Simulation summary

crystal, space group, case, functional, remark, total spin moment m_s of the cell [Bohr magnetons], maximum local spin moment [Bohr magnetons]
In2AlP3, C222, "neutral phosphorus monovacancy (V_P) (next to 1 Al and 3 In), 24-atom supercell", SCAN+rVV10, "doubtful: the moment doesn't fit the electron count, so bands are partly filled on this k-mesh", 0.778, 0.092
zinc-blende LiBr, -, "selenium atom occupying a bromine lattice site (Se_Br), substituted fraction x = 1/27", DFT-LDA, -, 1, 0.327